the gas-phase dissociation BMeI → BI + CH3 was studied in PBE0-D3(BJ)//ωB97X-D3(BJ) (remark: not checked against measurements), where its BDE(0 K) equals 3.24 eV.

Within ωB97M-V//ωB97X-D3(BJ), the reaction SnFI₂(g) → SnI₂(g) + F(g) (remark: not checked against measurements) is found to have a BDE(0 K) of 3.18 eV.

the gas-phase dissociation TaF4(NHMe) → TaF3(NHMe) + F was studied in ωB97M-V//ωB97X-D3(BJ) (remark: not checked against measurements), where its BDE(0 K) equals 6.26 eV.

PtBr₂(CO)(g) dissociating to PtBr₂(g) and CO(g) was studied in r²SCAN-D4//ωB97X-D3(BJ) (remark: not checked against measurements), where its BDE(0 K) equals 1.81 eV.

Within PBE0-D3(BJ)//ωB97X-D3(BJ), Ir(NH₂)₂(g) dissociating to Ir(NH₂)(g) and NH₂(g) (remark: not checked against measurements) is found to have a BDE(0 K) of 3.64 eV.

the gas-phase dissociation SiMe2(NHtBu) → SiMe(NHtBu) + CH3 was studied in PBE0-D3(BJ)//ωB97X-D3(BJ) (remark: not checked against measurements), where its BDE(0 K) equals 2.14 eV.

Within B2GP-PLYP-D3(BJ)//ωB97X-D3(BJ), the gas-phase dissociation CoCp(CO)(N2) → CoCp(N2) + CO (remark: not checked against measurements; a ground state's spin is unsure) is found to have a BDE(0 K) of 1.99 eV.

Pt(CO)₂(PH₃)(g) dissociating to Pt(CO)(PH₃)(g) and CO(g) was studied in ωB97M-V//ωB97X-D3(BJ) (remark: not checked against measurements), where its BDE(0 K) equals 0.97 eV.

Within r²SCAN-D4//ωB97X-D3(BJ), the reaction ReOF₂(g) → ReF₂(g) + O(g) (remark: not checked against measurements) is found to have a BDE(0 K) of 7.08 eV.

Within ωB97M-V//ωB97X-D3(BJ), the gas-phase dissociation Ru(tBu-dad) → Ru + tBu-dad (tBu-dad: 1,4-di-tert-butyl-1,4-diazabutadiene) (remark: not checked against measurements; a ground state's spin is unsure; an atom's spin-orbit lowering may be too small) is found to have a BDE(0 K) of 2.30 eV.

the gas-phase dissociation TiCl2(NEtMe) → TiCl2 + NEtMe was studied in r²SCAN-D4//ωB97X-D3(BJ) (remark: not checked against measurements), where its BDE(0 K) equals 3.47 eV.

Within CCSD(T)//ωB97X-D3(BJ), the reaction WSCl₂(g) → WCl₂(g) + S(g) (remark: not checked against measurements; a ground state's spin is unsure) is found to have a BDE(0 K) of 5.56 eV.

Within r²SCAN-D4//ωB97X-D3(BJ), the reaction HfF₂Cl(g) → HfF₂(g) + Cl(g) (remark: not checked against measurements; the spin-orbit correction may lower a closed shell slightly too much) is found to have a BDE(0 K) of 5.37 eV.

Within B2GP-PLYP-D3(BJ)//ωB97X-D3(BJ), the reaction MoO₂I₂(g) → MoO₂I(g) + I(g) (remark: not checked against measurements) is found to have a BDE(0 K) of 3.20 eV.

Within PBE0-D3(BJ)//ωB97X-D3(BJ), the gas-phase dissociation HfMeF2 → HfF2 + CH3 (remark: not checked against measurements; the spin-orbit correction may lower a closed shell slightly too much) is found to have a BDE(0 K) of 3.16 eV.

Within B2GP-PLYP-D3(BJ)//ωB97X-D3(BJ), the reaction IrO₂(OH)(g) → IrO(OH)(g) + O(g) (remark: not checked against measurements) is found to have a BDE(0 K) of 4.74 eV.